Calculated properties

1. interstitial N at the (011) twin boundary in MnP-type NiSi, most stable site, one solute atom per 0.66 nm²: DFT-r2SCAN distance between the nitrogen solute and its closest silicon neighbor 1.73 Å, distance between the nitrogen solute and its closest nickel neighbor 1.92 Å, atoms-in-molecules (AIM) charge of the N solute atom -1.94 e, volume of the Voronoi polyhedron around the N solute 8.7 Å³